DFT results

Sm2Sn2O7 (Fd-3m) by DFT (r2SCAN) → conduction-band effective mass 0.36 m_0
Ca2CoNbO6 (P21/c) by r2SCAN+U → magnitude of CQ(Co) 3.08 MHz, position of the highest-frequency peak in the cobalt NQR spectrum 0.656 MHz, Nb-site Vzz -1.02 ×10²¹ V/m², EFG asymmetry parameter η at the Nb site 0.46, magnitude of CQ(Nb) 7.93 MHz, position of the highest-frequency peak in the niobium NQR spectrum 1.30 MHz
Ca3Pd2Zn2As4 (P-3m1, No. 164) by DFT (r2SCAN) → V/N 21.2 Å³/atom
K3Bi(PO4)2 (P2_1/m, No. 11) by DFT (r2SCAN) → K 3p orbital occupancy per atom 6.0, centre of gravity of the occupied K 3p states with respect to the top of the valence band -11.40 eV, Bi 6s orbital occupancy per atom 1.9, centre of gravity of the occupied Bi 6s states with respect to the top of the valence band -7.79 eV, Bi 6p orbital occupancy per atom 1.2, centre of gravity of the occupied Bi 6p states with respect to the top of the valence band -4.49 eV
LiFe(SeO3)2 (I-42d, No. 122) by r2SCAN+U → E_f -1.39 eV per atom
Y5Pd6 (Cmmm, No. 65) by DFT (r2SCAN) → imaginary part of the interband dielectric function at 3 eV 12, imaginary part of the interband dielectric function at 5 eV 6.0
Ca2Au6Sn (P-3m1, No. 164) by DFT (r2SCAN) → spectral reflectance R(λ) at 450 nm 64 %, spectral reflectance R(λ) at 550 nm 71 %, spectral reflectance R(λ) at 633 nm 72 %, spectral reflectance R(λ) at 650 nm 72 %
Fe8Co (I4/mmm, No. 139) by r2SCAN+SOC → local orbital moment on Co for spin quantisation along the c axis 0.064 Bohr magnetons, μ_orb of Co (spins ∥ a) 0.063 Bohr magnetons